{"compound": "Ga replacing Al near the interface of an amorphous Al2O3 layer on amorphous InGa3Zn2O8", "system": "4-coordinated site (all O) in amorphous Al2O3, 2.0 Å away from interface 2", "method": "hybrid DFT (HSE06)", "remark": "one site in one model; this method missed its lab check", "isotropic 17O hyperfine splitting constant of the atom bearing the most spin density, in the +1 charge state [MHz]": -46.5}
{"compound": "Hf on Si's site near the interface of orthorhombic Hf0.5Zr0.5O2(100) on amorphous SiO2", "system": "1.2 Å into the amorphous SiO2 from interface 2, at a site bonded to 4 O", "method": "hybrid DFT (HSE06)", "remark": "one site in one model; its rebonding leaves an atom further out short of a bond; this method missed its lab check", "isotropic 17O hyperfine splitting constant of the atom bearing the most spin density, in the +1 charge state [MHz]": -59.3}